Computed values

## SiCl4(ads) → SiCl3(ads) + Cl(ads) on Si-terminated IrSi(011) (axes b < a < c)
rev-vdW-DF2 results
remark: this method missed its lab check
activation barrier from the adsorbed reactant: 0.79 eV
energy of the transition state relative to the gas-phase reactant: 0.35 eV

## tetragonal Mo5Si3 (I4/mcm)
r²SCAN+rVV10//rev-vdW-DF2 results
harmonic enthalpy of formation at 298 K: -0.413 eV/atom

## AlMeCl2 adsorbed on α-cristobalite SiO2(101) with 4.9 single silanols per nm², coverage 0.61 per nm², intact
rev-vdW-DF2//r²SCAN+rVV10 results
remark: the same calculation in r2SCAN+rVV10 missed its lab check; counts from the monomer, though the vapour can be largely dimers
adsorption energy (negative if bound): -1.43 eV

## BH2(ads) on Ru(10-15)
rev-vdW-DF2 results
net Bader charge on the adsorbate: -0.30 e
work function change on adsorption (one adsorbate per 1.35 nm²): 0.01 eV
highest harmonic wavenumber of the adsorbate: 1696 cm-1